DFT results

r²SCAN+U run on Cr2GeO4F2 [Pnma] finished: electron DOS mass mde = 4.9 m_e, conduction band effective density of states Nc at room temperature = 2.7e+20 cm^-3, E(next same-spin CB) − E(lowest CB) = 0.00 eV, hole effective mass mh* = 19 m_e, hole density-of-states effective mass = 23 m_e, hole effective density of states (Nv) at room temperature = 2.8e+21 cm^-3
r²SCAN+rVV10 run on K3HoBi2Se6 [C2/m] finished: electron DOS mass mde = 0.91 m_e, conduction band effective density of states Nc at room temperature = 2.2e+19 cm^-3, energy separation to the next conduction band = 0.86 eV, hole effective mass mh* = 0.85 m_e, hole density-of-states effective mass = 5.6 m_e, hole effective density of states (Nv) at room temperature = 3.3e+20 cm^-3
r²SCAN+U run on cubic perovskite KMnCl3 finished: electron DOS mass mde = 1.9 m_e, conduction band effective density of states Nc at room temperature = 6.5e+19 cm^-3, E(next same-spin CB) − E(lowest CB) = 0.15 eV, hole effective mass mh* = 2.5 m_e, hole density-of-states effective mass = 13 m_e, hole effective density of states (Nv) at room temperature = 1.2e+21 cm^-3
DFT-r2SCAN run on LiH3As2O7 [C2/m] finished: electron DOS mass mde = 0.55 m_e, conduction band effective density of states Nc at room temperature = 1e+19 cm^-3, energy separation to the next conduction band = 1.55 eV, hole effective mass mh* = 21 m_e, hole density-of-states effective mass = 16 m_e, hole effective density of states (Nv) at room temperature = 1.6e+21 cm^-3
r²SCAN+rVV10 run on Cs2CeSe2I2 [I4/mmm] finished: electron DOS mass mde = 39 m_e, conduction band effective density of states Nc at room temperature = 6e+21 cm^-3, energy separation to the next conduction band = 0.00 eV, hole effective mass mh* = 0.57 m_e, hole density-of-states effective mass = 1.4 m_e, hole effective density of states (Nv) at room temperature = 4.1e+19 cm^-3
r²SCAN+U run on Ba2MnSi2O7 [P42/mnm] finished: electron DOS mass mde = 0.50 m_e, conduction band effective density of states Nc at room temperature = 8.8e+18 cm^-3, E(next same-spin CB) − E(lowest CB) = 0.62 eV, hole density-of-states effective mass = 29 m_e, hole effective density of states (Nv) at room temperature = 3.9e+21 cm^-3, energy separation to the next valence band of the same spin = 0.00 eV
DFT-r2SCAN run on ZnH4C4O4 [C2/c] finished: electron DOS mass mde = 7.0 m_e, conduction band effective density of states Nc at room temperature = 4.6e+20 cm^-3, energy separation to the next conduction band = 0.00 eV, hole effective mass mh* = 15 m_e, hole density-of-states effective mass = 13 m_e, hole effective density of states (Nv) at room temperature = 1.2e+21 cm^-3
r²SCAN+rVV10 run on C20H14ClN [P-1] finished: electron DOS mass mde = 9.8 m_e, conduction band effective density of states Nc at room temperature = 7.7e+20 cm^-3, energy separation to the next conduction band = 0.00 eV, hole effective mass mh* = 12 m_e, hole density-of-states effective mass = 8.9 m_e, hole effective density of states (Nv) at room temperature = 6.7e+20 cm^-3
r²SCAN+rVV10 run on BaMnS2 [Pnma] finished: electron DOS mass mde = 0.76 m_e, conduction band effective density of states Nc at room temperature = 1.7e+19 cm^-3, E(next same-spin CB) − E(lowest CB) = 0.29 eV, hole effective mass mh* = 2.2 m_e, hole density-of-states effective mass = 3.8 m_e, hole effective density of states (Nv) at room temperature = 1.9e+20 cm^-3
r²SCAN+U run on CaMn8O16 [Pc] finished: electron DOS mass mde = 9.9 m_e, conduction band effective density of states Nc at room temperature = 7.8e+20 cm^-3, E(next same-spin CB) − E(lowest CB) = 0.00 eV, hole effective mass mh* = 6.3 m_e, hole density-of-states effective mass = 8.5 m_e, hole effective density of states (Nv) at room temperature = 6.2e+20 cm^-3
DFT-r2SCAN run on BaZnCm2S5 [I4/mcm] finished: electron DOS mass mde = 0.69 m_e, conduction band effective density of states Nc at room temperature = 1.4e+19 cm^-3, E(next same-spin CB) − E(lowest CB) = 0.45 eV, hole effective mass mh* = 0.80 m_e, hole density-of-states effective mass = 0.95 m_e, hole effective density of states (Nv) at room temperature = 2.3e+19 cm^-3
r²SCAN+rVV10 run on C8H12Ag2N4O6S [C2/c] finished: electron DOS mass mde = 4.6 m_e, conduction band effective density of states Nc at room temperature = 2.5e+20 cm^-3, energy separation to the next conduction band = 0.23 eV, hole effective mass mh* = 3.3 m_e, hole density-of-states effective mass = 3.0 m_e, hole effective density of states (Nv) at room temperature = 1.3e+20 cm^-3
r²SCAN+rVV10 run on C18H24CdN10O6 [P-1] finished: electron DOS mass mde = 17 m_e, conduction band effective density of states Nc at room temperature = 1.8e+21 cm^-3, energy separation to the next conduction band = 0.01 eV, hole effective mass mh* = 6.4 m_e, hole density-of-states effective mass = 5.1 m_e, hole effective density of states (Nv) at room temperature = 2.9e+20 cm^-3
r²SCAN+rVV10 run on C8H8BrNO4S [P-1] finished: electron DOS mass mde = 4.8 m_e, conduction band effective density of states Nc at room temperature = 2.6e+20 cm^-3, energy separation to the next conduction band = 0.02 eV, hole effective mass mh* = 8.2 m_e, hole density-of-states effective mass = 10 m_e, hole effective density of states (Nv) at room temperature = 8.4e+20 cm^-3
DFT-r2SCAN run on Sr6CaZr(BO3)6 [R-3] finished: electron DOS mass mde = 6.2 m_e, conduction band effective density of states Nc at room temperature = 3.8e+20 cm^-3, energy separation to the next conduction band = 0.01 eV, hole effective mass mh* = 8.6 m_e, hole density-of-states effective mass = 17 m_e, hole effective density of states (Nv) at room temperature = 1.7e+21 cm^-3
r²SCAN+U+rVV10 run on NaAgCoBr4 [I-4] finished: electron DOS mass mde = 14 m_e, conduction band effective density of states Nc at room temperature = 1.3e+21 cm^-3, E(next same-spin CB) − E(lowest CB) = 0.00 eV, separation between the spin-up and spin-down conduction band minima = 0.64 eV, hole effective mass mh* = 3.3 m_e, hole density-of-states effective mass = 1.8 m_e